DFT results

| Crystal | Space group | Theory | Compression modulus [GPa] |
|---|---|---|---|
| Sr2In2Sn3 | C2/m | SevenNet-l3i5 (machine-learned potential) | 31 |